Simulation summary

Crystal	Symmetry	Case	Functional	Remark	net spin moment [μ_B/atom]
KNdTe2 (potassium neodymium telluride)	R-3m	-	WC	-	0.75
PtNiO2 (platinum nickel oxide)	R-3m	-	PBEsol	not the ground state	0.25
α-Sr2VO4	I4/mmm	-	HSE06	-	0.14
Lu-Dy-Fe compound LuDyFe4	F-43m	(001) biaxial strain, ε = +1.2%	PBEsol	-	0.14
Mn-Fe compound MnFe2	P-3m1	(0001) biaxial strain, ε = -0.75%	LDA	-	1.59
Au-Mn compound AuMn	Pm-3m	in the VMn lattice	PBEsol	-	1.57
Fe-Ni-Zn compound Fe2NiZn	P4/mmm	-	r2SCAN	-	1.51
Co2CaGe2O8	Cc	-	r2SCAN	-	0.61